Calculated properties

We ran r2SCAN, from the Fermi surface on In3Sn (Pm-3m, #221) and found that its average plasma frequency is 9.93 eV. When KSr3Ti2Ta2O12 (P-4m2, #115) is calculated with r2SCAN, from the Fermi surface, the average plasma frequency is 2.60 eV. We ran r2SCAN, from the Fermi surface on Tm7S9 (R-3, #148) and found that its average plasma frequency is 3.53 eV. We ran r2SCAN, from the Fermi surface on Ta4Be2C5 (P-3m1, #164) and found that its average plasma frequency is 5.04 eV. When RbHgZnF6 (P42/mmc, #131) is calculated with r2SCAN, from the Fermi surface, the average plasma frequency is 2.66 eV. We ran r2SCAN, from the Fermi surface on Ba3Ni2Ge2H3F (Imm2, #44) and found that its average plasma frequency is 2.90 eV. We ran r2SCAN, from the Fermi surface on Hf2CN (P4/mmm, #123) and found that its average plasma frequency is 6.56 eV. We ran r2SCAN, from the Fermi surface on Ag3Au2In (Pmmm, #47) and found that its average plasma frequency is 7.74 eV. We ran r2SCAN, from the Fermi surface on Ir2Al3 (P-4c2, #116) and found that its average plasma frequency is 3.55 eV. When AgHgCd (I4mm, #107) is calculated with r2SCAN+rVV10, from the Fermi surface, the average plasma frequency is 8.23 eV. When La4Al3 (P6/mmm, #191) is calculated with r2SCAN, from the Fermi surface, the average plasma frequency is 3.11 eV. When PtTe (R-3m, #166) is calculated with r2SCAN+D4, from the Fermi surface, the average plasma frequency is 6.14 eV. We ran r2SCAN, from the Fermi surface on ScTiB4 (P6/mmm, #191) and found that its average plasma frequency is 5.33 eV. When LuTe3 (Cmcm, #63) is calculated with r2SCAN+rVV10, from the Fermi surface, the average plasma frequency is 6.11 eV. We ran r2SCAN, from the Fermi surface on HfNb3C4 (P-3m1, #164) and found that its average plasma frequency is 3.54 eV. We ran r2SCAN, from the Fermi surface on BeB2 (P6/mmm) and found that its average plasma frequency is 9.81 eV. When Mo3S4 (R-3) is calculated with r2SCAN, from the Fermi surface, the average plasma frequency is 1.66 eV. We ran r2SCAN, from the Fermi surface on Ag4Au3Zn (P4/mmm, #123) and found that its average plasma frequency is 7.52 eV. When Cu3Be (P4/mmm) is calculated with r2SCAN, from the Fermi surface, the average plasma frequency is 8.46 eV. When NiNb8PTe8 (P21212, #18) is calculated with r2SCAN+rVV10, from the Fermi surface, the average plasma frequency is 1.81 eV. We ran r2SCAN, from the Fermi surface on Mg2IrSn (P63/mmc) and found that its average plasma frequency is 4.83 eV. We ran r2SCAN, from the Fermi surface on PtGe4 (Ccce, #68) and found that its average plasma frequency is 2.72 eV. When In3AsS2 (Immm, #71) is calculated with r2SCAN, from the Fermi surface, the average plasma frequency is 5.22 eV. We ran r2SCAN, from the Fermi surface on Sc3V5N (P4/mmm, #123) and found that its average plasma frequency is 2.13 eV.